W5Si3 (space group I4/mcm) by r²SCAN + Boltzmann transport (remark: this method missed its lab check; the mean free path is too short for Boltzmann transport to be reliable) => a-axis electron mean free path at 295 K, ρλ/ρph 3.33 nm, λc at 295 K, electron mean free path from (ρλ)_c/ρph,c 3.21 nm, λe along a (current-weighted, T = 295 K) 3.72 nm, c-axis electron mean free path at 295 K (current-weighted average) 3.66 nm
alpha-NbPd3 by RPBE + Boltzmann transport (remark: the same calculation in r2SCAN missed its lab check) => a-axis electron mean free path at 295 K, ρλ/ρph 9.42 nm, λc at 295 K, electron mean free path from (ρλ)_c/ρph,c 8.93 nm, λe along a (current-weighted, T = 295 K) 11.0 nm, c-axis electron mean free path at 295 K (current-weighted average) 11.1 nm
ZrSi2-type HfSi2 by RPBE + Boltzmann transport (remark: the same calculation in r2SCAN missed its lab check) => a-axis electron mean free path at 295 K, ρλ/ρph 12.4 nm, λb at 295 K, electron mean free path from (ρλ)_b/ρph,b 9.73 nm, λc at 295 K, electron mean free path from (ρλ)_c/ρph,c 12.2 nm, λe along a (current-weighted, T = 295 K) 13.8 nm, λe along b (current-weighted, T = 295 K) 10.5 nm, c-axis electron mean free path at 295 K (current-weighted average) 13.5 nm
CrB-type HfAl by r²SCAN + spin-orbit coupling + Boltzmann transport (remark: the same calculation in r2SCAN missed its lab check) => a-axis electron mean free path at 295 K, ρλ/ρph 4.78 nm, λb at 295 K, electron mean free path from (ρλ)_b/ρph,b 5.15 nm, λc at 295 K, electron mean free path from (ρλ)_c/ρph,c 5.71 nm, λe along a (current-weighted, T = 295 K) 5.50 nm, λe along b (current-weighted, T = 295 K) 5.22 nm, c-axis electron mean free path at 295 K (current-weighted average) 6.07 nm
Ca2MgPt2 (space group Immm) by r²SCAN + spin-orbit coupling + Boltzmann transport (remark: the same calculation in r2SCAN missed its lab check) => a-axis electron mean free path at 295 K, ρλ/ρph 14.7 nm, λb at 295 K, electron mean free path from (ρλ)_b/ρph,b 11.0 nm, λc at 295 K, electron mean free path from (ρλ)_c/ρph,c 15.0 nm, λe along a (current-weighted, T = 295 K) 15.9 nm, λe along b (current-weighted, T = 295 K) 12.3 nm, c-axis electron mean free path at 295 K (current-weighted average) 16.7 nm
B2 LuPd by RPBE + Boltzmann transport (remark: the same calculation in r2SCAN missed its lab check) => phonon-limited electron mean free path at 295 K, calculated as ρλ divided by the phonon-limited resistivity 11.1 nm, current-weighted electron MFP at 295 K 11.4 nm
IrO2 (space group P42/mnm) by r²SCAN + spin-orbit coupling + Boltzmann transport (remark: the same calculation in r2SCAN missed its lab check) => a-axis electron mean free path at 295 K, ρλ/ρph 11.7 nm, λc at 295 K, electron mean free path from (ρλ)_c/ρph,c 9.83 nm, λe along a (current-weighted, T = 295 K) 13.4 nm, c-axis electron mean free path at 295 K (current-weighted average) 10.4 nm
L12 Mg3In (space group Pm-3m) by PBEsol + Boltzmann transport (remark: the same calculation in r2SCAN missed its lab check) => phonon-limited electron mean free path at 295 K, calculated as ρλ divided by the phonon-limited resistivity 15.4 nm, current-weighted electron MFP at 295 K 16.1 nm
α-Al3Y by r²SCAN + Boltzmann transport (remark: this method missed its lab check) => a-axis electron mean free path at 295 K, ρλ/ρph 11.5 nm, λc at 295 K, electron mean free path from (ρλ)_c/ρph,c 11.9 nm, λe along a (current-weighted, T = 295 K) 12.5 nm, c-axis electron mean free path at 295 K (current-weighted average) 12.9 nm
L12 Al3Lu by r²SCAN + Boltzmann transport (remark: this method missed its lab check) => phonon-limited electron mean free path at 295 K, calculated as ρλ divided by the phonon-limited resistivity 19.6 nm, current-weighted electron MFP at 295 K 21.0 nm
Li2PdAl (space group F-43m) by PBEsol + Boltzmann transport (remark: the same calculation in r2SCAN missed its lab check) => phonon-limited electron mean free path at 295 K, calculated as ρλ divided by the phonon-limited resistivity 11.3 nm, current-weighted electron MFP at 295 K 12.0 nm
CuS2 (space group Pnnm) by r²SCAN + Boltzmann transport (remark: this method missed its lab check) => a-axis electron mean free path at 295 K, ρλ/ρph 5.60 nm, λb at 295 K, electron mean free path from (ρλ)_b/ρph,b 5.82 nm, λc at 295 K, electron mean free path from (ρλ)_c/ρph,c 5.49 nm, λe along a (current-weighted, T = 295 K) 5.92 nm, λe along b (current-weighted, T = 295 K) 6.06 nm, c-axis electron mean free path at 295 K (current-weighted average) 5.92 nm